r²SCAN+rVV10 predicts that wurtzite AlN doped with La (16.7% of all cation sites), with the dopants filling adjacent c-planes in sequence (σ = 0, Al$_{40}$La$_8$N$_{48}$ supercell, monodomain) (remark: not checked against measurements) has a piezoelectric stress coefficient e$_{33}$ of 1.33 C/m², a piezoelectric stress coefficient e$_{31}$ of -0.48 C/m², a piezoelectric stress coefficient e$_{15}$ of -0.75 C/m² and a substrate-clamped piezoelectric coefficient (e$_{31}$,f) of -0.97 C/m².
HSE06 predicts that wurtzite GaN with Be on 16.7% of the cation sites and Zr on 16.7% of the cation sites (stress-free, one quasi-random Ga32Be8Zr8N48 cell, single domain) (remark: not checked against measurements) has a piezoelectric stress coefficient e$_{33}$ of 1.98 C/m², a piezoelectric stress coefficient e$_{31}$ of -0.45 C/m², a piezoelectric stress coefficient e$_{15}$ of -0.15 C/m² and a substrate-clamped piezoelectric coefficient (e$_{31}$,f) of -1.29 C/m².
LDA predicts that AlN in the wurtzite structure ((0001) film with ε$_{xx}$ = ε$_{yy}$ = +1% in the film plane, single domain) (remark: not checked against measurements) has a piezoelectric stress coefficient e$_{33}$ of 1.84 C/m², a piezoelectric stress coefficient e$_{31}$ of -0.61 C/m², a piezoelectric stress coefficient e$_{15}$ of -0.30 C/m² and a substrate-clamped piezoelectric coefficient (e$_{31}$,f) of -1.22 C/m².
PBEsol predicts that polar o-ZrO$_2$ co-doped on the cation sublattice with La (6.25%) and Nb (6.25%) ((001) film with ε$_{xx}$ = ε$_{yy}$ = -2% in the film plane, one quasirandom Zr$_{28}$La$_2$Nb$_2$O$_{64}$ supercell, monodomain, index 1 for the long axis, index 3 for the polarization direction relative to fluorite) (remark: not checked against measurements) has a piezoelectric stress coefficient e$_{33}$ of -1.17 C/m², a piezoelectric stress coefficient e$_{31}$ of -0.89 C/m², a piezoelectric stress coefficient e$_{32}$ of -1.74 C/m², a piezoelectric stress coefficient e$_{15}$ of -0.04 C/m² and a piezoelectric stress coefficient e$_{24}$ of 1.06 C/m².
HSE06 predicts that GaN:P (wurtzite, 4.17% of anion sites substituted) (σ = 0, Ga$_{48}$P$_2$N$_{46}$ supercell, monodomain) (remark: not checked against measurements) has a piezoelectric stress coefficient e$_{33}$ of 0.73 C/m², a piezoelectric stress coefficient e$_{31}$ of -0.37 C/m², a piezoelectric stress coefficient e$_{15}$ of -0.27 C/m² and a substrate-clamped piezoelectric coefficient (e$_{31}$,f) of -0.55 C/m².
HSE06 gives polar o-ZrO$_2$ co-doped on the cation sublattice with La (6.25%) and W (3.12%) (no applied stress, random alloy modelled by one Zr$_{29}$La$_2$WO$_{64}$ SQS, single-domain, axis convention: 1 the longest axis, 3 parallel to P on the fluorite-referenced branch) (remark: not checked against measurements) a piezoelectric stress coefficient e$_{33}$ of -1.53 C/m², a piezoelectric stress coefficient e$_{31}$ of -2.48 C/m², a piezoelectric stress coefficient e$_{32}$ of -1.86 C/m², a piezoelectric stress coefficient e$_{15}$ of -0.43 C/m² and a piezoelectric stress coefficient e$_{24}$ of 0.56 C/m².
LDA gives orthorhombic Pca2₁ HfO$_2$ ((101) film, +1% biaxial strain, single domain, axis 1 = long axis, axis 3 ∥ P (fluorite reference)) (remark: not checked against measurements) a piezoelectric stress coefficient e$_{33}$ of -1.39 C/m², a piezoelectric stress coefficient e$_{31}$ of -1.42 C/m², a piezoelectric stress coefficient e$_{32}$ of -1.29 C/m², a piezoelectric stress coefficient e$_{15}$ of -0.18 C/m² and a piezoelectric stress coefficient e$_{24}$ of 0.74 C/m².
r²SCAN+rVV10 predicts that gadolinium-doped wurtzite AlN (33.3% of cation sites) (film orientation (0001), +2% biaxial strain, single quasi-random Al$_{32}$Gd$_{16}$N$_{48}$ supercell, mono-domain) (remark: not checked against measurements) has a piezoelectric stress coefficient e$_{33}$ of 2.14 C/m², a piezoelectric stress coefficient e$_{31}$ of -0.66 C/m², a piezoelectric stress coefficient e$_{15}$ of -0.31 C/m² and a substrate-clamped piezoelectric coefficient (e$_{31}$,f) of -1.73 C/m².
LDA predicts that lanthanum-doped wurtzite Al$_{0.83}$Sc$_{0.17}$N (12.5% of cation sites) (zero stress, single Al$_{34}$Sc$_8$La$_6$N$_{48}$ SQS, monodomain state) (remark: not checked against measurements) has a piezoelectric stress coefficient e$_{33}$ of 2.28 C/m², a piezoelectric stress coefficient e$_{31}$ of -0.74 C/m², a piezoelectric stress coefficient e$_{15}$ of -0.53 C/m² and a substrate-clamped piezoelectric coefficient (e$_{31}$,f) of -1.96 C/m².
HSE06 gives polar orthorhombic (Pca21) ZrO2 with Sn on 6.25% of the cation sites and uncompensated vacancies on 1.56% of the O sites (stress-free, one quasi-random Zr30Sn2O63 cell, single domain, axis 1 the long one and 3 along the polarization as counted from fluorite) (remark: not checked against measurements) a piezoelectric stress coefficient e$_{33}$ of -1.37 C/m², a piezoelectric stress coefficient e$_{31}$ of -2.37 C/m², a piezoelectric stress coefficient e$_{32}$ of -1.97 C/m², a piezoelectric stress coefficient e$_{15}$ of -0.41 C/m² and a piezoelectric stress coefficient e$_{24}$ of 0.60 C/m².
r²SCAN+rVV10 predicts that boron-doped wurtzite Al$_{0.67}$Sc$_{0.33}$N (12.5% of cation sites) (zero stress, single Al$_{26}$Sc$_{16}$B$_6$N$_{48}$ SQS, monodomain state) (remark: not checked against measurements) has a piezoelectric stress coefficient e$_{33}$ of 2.37 C/m², a piezoelectric stress coefficient e$_{31}$ of -0.75 C/m², a piezoelectric stress coefficient e$_{15}$ of -0.24 C/m² and a substrate-clamped piezoelectric coefficient (e$_{31}$,f) of -2.37 C/m².
LDA gives polar orthorhombic (Pca21) HfO2 with Mg on 3.12% of the cation sites and compensating vacancies on 1.56% of the O sites ((111) film at 0% biaxial strain, one quasi-random Hf31MgO63 cell, single domain, axis 1 the long one and 3 along the polarization as counted from fluorite) (remark: not checked against measurements) a piezoelectric stress coefficient e$_{33}$ of -1.34 C/m², a piezoelectric stress coefficient e$_{31}$ of -1.15 C/m², a piezoelectric stress coefficient e$_{32}$ of -1.31 C/m², a piezoelectric stress coefficient e$_{15}$ of -0.16 C/m² and a piezoelectric stress coefficient e$_{24}$ of 0.68 C/m².
r²SCAN+rVV10 gives magnesium-doped wurtzite ZnO (8.33% of cation sites) (zero stress, single Zn$_{44}$Mg$_4$O$_{48}$ SQS, monodomain state) (remark: not checked against measurements) a piezoelectric stress coefficient e$_{33}$ of 1.35 C/m², a piezoelectric stress coefficient e$_{31}$ of -0.67 C/m², a piezoelectric stress coefficient e$_{15}$ of -0.52 C/m² and a substrate-clamped piezoelectric coefficient (e$_{31}$,f) of -1.39 C/m².
LDA predicts that wurtzite BeO with Zn on 16.7% of the cation sites (stress-free, one quasi-random Be40Zn8O48 cell, single domain) (remark: not checked against measurements) has a piezoelectric stress coefficient e$_{33}$ of 0.61 C/m², a piezoelectric stress coefficient e$_{31}$ of -0.35 C/m², a piezoelectric stress coefficient e$_{15}$ of -0.19 C/m² and a substrate-clamped piezoelectric coefficient (e$_{31}$,f) of -0.52 C/m².
r²SCAN gives hexagonal wurtzite GaN containing scandium on 25% of cation sites, arranged as whole columns along [0001] (σ = 0, Ga$_{36}$Sc$_{12}$N$_{48}$ supercell, monodomain) (remark: not checked against measurements) a piezoelectric stress coefficient e$_{33}$ of 1.32 C/m², a piezoelectric stress coefficient e$_{31}$ of -0.46 C/m², a piezoelectric stress coefficient e$_{15}$ of -0.26 C/m² and a substrate-clamped piezoelectric coefficient (e$_{31}$,f) of -0.99 C/m².
PBEsol gives Ga-doped polar orthorhombic ZrO$_2$ (Pca2₁) with Ga on 6.25% of cation sites and charge-compensating vacancies on 1.56% of O sites ((001) film with ε$_{xx}$ = ε$_{yy}$ = -2% in the film plane, one quasirandom Zr$_{30}$Ga$_2$O$_{63}$ supercell, monodomain, index 1 for the long axis, index 3 for the polarization direction relative to fluorite) (remark: not checked against measurements; functionals disagree widely) a piezoelectric stress coefficient e$_{33}$ of -0.34 C/m².
HSE06 predicts that wurtzite Al0.75Sc0.25N with Hf on 6.25% of the cation sites and compensating vacancies on 2.08% of the cation sites (stress-free, one quasi-random Al32Sc12Hf3N48 cell, single domain) (remark: not checked against measurements) has a piezoelectric stress coefficient e$_{33}$ of 2.77 C/m², a piezoelectric stress coefficient e$_{31}$ of -0.66 C/m², a piezoelectric stress coefficient e$_{15}$ of -0.20 C/m² and a substrate-clamped piezoelectric coefficient (e$_{31}$,f) of -2.30 C/m².
r²SCAN+rVV10 predicts that polar orthorhombic (Pca21) ZrO2 with Bi on 12.5% of the cation sites and compensating vacancies on 3.12% of the O sites (stress-free, one quasi-random Zr28Bi4O62 cell, single domain, axis 1 the long one and 3 along the polarization as counted from fluorite) (remark: not checked against measurements) has a piezoelectric stress coefficient e$_{33}$ of -1.85 C/m², a piezoelectric stress coefficient e$_{31}$ of -1.84 C/m², a piezoelectric stress coefficient e$_{32}$ of -2.09 C/m², a piezoelectric stress coefficient e$_{15}$ of -0.48 C/m² and a piezoelectric stress coefficient e$_{24}$ of 0.69 C/m².
LDA predicts that magnesium-doped wurtzite ZnO (16.7% of cation sites) (film orientation (0001), +3% biaxial strain, single quasi-random Zn$_{40}$Mg$_8$O$_{48}$ supercell, mono-domain) (remark: not checked against measurements) has a piezoelectric stress coefficient e$_{33}$ of 1.97 C/m², a piezoelectric stress coefficient e$_{31}$ of -0.49 C/m², a piezoelectric stress coefficient e$_{15}$ of -0.40 C/m² and a substrate-clamped piezoelectric coefficient (e$_{31}$,f) of -1.92 C/m².
r²SCAN+rVV10 predicts that polar o-Hf$_{0.5}$Zr$_{0.5}$O$_2$ co-doped on the cation sublattice with Al (12.5%) and W (6.25%) (no applied stress, random alloy modelled by one Hf$_{13}$Zr$_{13}$Al$_4$W$_2$O$_{64}$ SQS, single-domain, axis convention: 1 the longest axis, 3 parallel to P on the fluorite-referenced branch) (remark: not checked against measurements) has a piezoelectric stress coefficient e$_{33}$ of -2.22 C/m², a piezoelectric stress coefficient e$_{31}$ of -3.36 C/m², a piezoelectric stress coefficient e$_{32}$ of -2.26 C/m², a piezoelectric stress coefficient e$_{15}$ of -0.64 C/m² and a piezoelectric stress coefficient e$_{24}$ of 0.63 C/m².
LDA gives wurtzite Al0.75Sc0.25N with Si on 6.25% of the cation sites and compensating vacancies on 2.08% of the cation sites ((0001) film at -2% biaxial strain, one quasi-random Al32Sc12Si3N48 cell, single domain) (remark: not checked against measurements) a piezoelectric stress coefficient e$_{33}$ of 1.86 C/m², a piezoelectric stress coefficient e$_{31}$ of -0.71 C/m², a piezoelectric stress coefficient e$_{15}$ of -0.47 C/m² and a substrate-clamped piezoelectric coefficient (e$_{31}$,f) of -1.58 C/m².
HSE06 predicts that ZrO$_2$:Te (Pca2₁, Te on 6.25% of cation sites) (no applied stress, random alloy modelled by one Zr$_{30}$Te$_2$O$_{64}$ SQS, single-domain, axis convention: 1 the longest axis, 3 parallel to P on the fluorite-referenced branch) (remark: not checked against measurements) has a piezoelectric stress coefficient e$_{33}$ of -0.99 C/m², a piezoelectric stress coefficient e$_{31}$ of -1.91 C/m², a piezoelectric stress coefficient e$_{32}$ of -1.45 C/m², a piezoelectric stress coefficient e$_{15}$ of -0.33 C/m² and a piezoelectric stress coefficient e$_{24}$ of 0.63 C/m².
HSE06 predicts that indium-doped wurtzite AlN (41.7% of cation sites) (zero stress, single Al$_{28}$In$_{20}$N$_{48}$ SQS, monodomain state) (remark: not checked against measurements) has a piezoelectric stress coefficient e$_{33}$ of 1.26 C/m², a piezoelectric stress coefficient e$_{31}$ of -0.57 C/m², a piezoelectric stress coefficient e$_{15}$ of -0.38 C/m² and a substrate-clamped piezoelectric coefficient (e$_{31}$,f) of -0.98 C/m².
HSE06 gives Sr/Sn co-substituted wurtzite GaN with cation-site fractions of 25% Sr and 25% Sn (zero stress, single Ga$_{24}$Sr$_{12}$Sn$_{12}$N$_{48}$ SQS, monodomain state) (remark: not checked against measurements) a piezoelectric stress coefficient e$_{33}$ of 1.04 C/m², a piezoelectric stress coefficient e$_{31}$ of -0.39 C/m², a piezoelectric stress coefficient e$_{15}$ of -0.27 C/m² and a substrate-clamped piezoelectric coefficient (e$_{31}$,f) of -0.84 C/m².